DFT results

| Formula | Space group | Case | Method | Remark | Result | experimental value |
|---|---|---|---|---|---|---|
| La4Ni3O8 | I4/mmm | Co substituting for Ni (site 2 of 2), 1 in 6 | DFT-HSE06 | - | total spin magnetic moment of the cell 7 μB; maximum site-projected spin moment 2.591 μB | - |
| ordered Ba₀.₇₅Sr₀.₂₅CuO₂ | Cm | - | MACE-MPA-0 (machine-learned potential) | - | polycrystalline transverse sound velocity 2.551 km/s; elastic Debye temperature θD 333.8 K | - |
| stannite CdCu₂GeTe₄ | - | calcium incorporated on the cadmium sublattice (CaCd), substituted fraction x = 1/4 | DFT-HSE06 | doubtful | calculated largest energy gap near the Fermi level 0.815 eV | - |
| ordered CoAl₀.₇₅Ga₁.₂₅ | P-43m | - | PET-OMat-S (machine-learned potential) | - | polycrystalline shear modulus in the Voigt-Reuss-Hill approximation 36.47 GPa; E_VRH 98.78 GPa; highest zone-center phonon frequency of the computed cell 288.3 cm⁻¹; energy relative to the composition-weighted average of CoAl₂ and CoGa₂ in their Fm-3m forms -9.351 meV atom⁻¹; ν_VRH 0.354; longitudinal sound speed in the polycrystalline material 5.155 km/s | - |
| CoCuAl3 | R3m | (11-20) surface, 5.5 Å film | DFT-r2SCAN | - | magnetic moment per atom 0.34 μB/atom | - |
| Nb5Cr4Al | P4/mmm | (110) surface, 8.8 Å film | DFT-HSE06 | - | work function 4.68 eV | - |
| MgMnSi | P4/nmm | - | DFT-HSE06 | doubtful: it includes the strain energy of another functional's geometry | formation energy per atom 0.01 eV atom⁻¹ | - |
| W3P | I-42m | - | DFT-r2SCAN | - | lattice constant a 9.823 angstrom; unit-cell parameter c 4.822 angstrom | a = 9.858, c = 4.8 Å (α-V3S type) |
| FeTa(110) slab | Pm-3m | d_slab = 8.6 Å | DFT-r2SCAN | doubtful | mL (most magnetic element) 0.031 μB | - |
| ZnZr₅Sb₃ | P6₃/mcm | neutral zirconium-on-zinc antisite (ZrZn), 36 atoms per supercell, pure elements as reference | DFT-r2SCAN | - | formation energy 2.90 eV | - |
| ReMo₄S₉Te | Cm | sheet, 1 layer thick | DFT (LDA) | - | density of electronic states g(E) within roughly 0.2 eV on either side of the Fermi level 0.446 states/eV per atom; maximum site-projected spin moment 0.000 μB | - |
| β-Ti3Au | Pm-3n | Cr substituting for Au, 1 in 8 | r2SCAN+rVV10 | - | substitutional energy 2.57 eV | - |
| PdLi₂Sb | F-43m | neutral lithium-on-antimony antisite (LiSb), 32 atoms per supercell, pure elements as reference | DFT-HSE06 | doubtful: it includes the strain energy of another functional's geometry | formation energy 1.59 eV | - |
| B2 CoSc | - | aluminum incorporated on the cobalt sublattice (AlCo), substituted fraction x = 1/16 | DFT-r2SCAN | - | substitutional energy -0.52 eV | - |
| TiS2 | I41/amd | - | TM | - | calculated occupied-unoccupied gap 0.000 eV | - |
| Nb3Si2 | P4/mbm | (100) surface, 13.4 Å film | DFT-r2SCAN | - | work function 4.26 eV | - |
| GaNaGeS₄ | I-4 | iron incorporated on the germanium sublattice (FeGe), substituted fraction x = 1/4 | DFT-r2SCAN | - | total spin magnetic moment of the cell 4 μB; maximum site-projected spin moment 3.133 μB | - |
| Si₈C₇Ge | Pmm2 | - | AM05 | - | density of electronic states g(E) within roughly 0.4 eV on either side of the Fermi level 0.068 states/eV per atom | - |
| CaCsN₃O₆ | R3 | neutral interstitial cesium (Csᵢ), 44-atom supercell | DFT-r2SCAN | - | displacement d_max of the most displaced host atom 1.250 angstrom | - |
| ordered Sc₀.₂₅In₀.₅Al₀.₂₅N | I-4 | - | DFT-HSE06 | - | calculated min. direct gap 2.987 eV | - |
| Cu₂SiSSe₂ | Cmc2₁ | - | DFT-HSE06 | - | calculated energy gap 2.00 eV | - |
| Ag₃SeF₂(010) slab | Immm | d_slab = 10.3 Å | DFT-PBEsol | - | density of electronic states g(E) within roughly 0.2 eV on either side of the Fermi level 0.249 states/eV per atom | - |
| L11 PdAg | R-3m | neutral Pd vacancy, 32-atom cell | r2SCAN+D3(BJ)-ATM+SOC | - | density of electronic states g(E) within roughly 0.4 eV on either side of the Fermi level 0.442 states/eV per atom | - |
| HfMgAs₂(10-10) slab | R-3m | d_slab = 6.6 Å | PET-OMat-S (machine-learned potential) | - | surface energy per unit area 1.03 J/m² | - |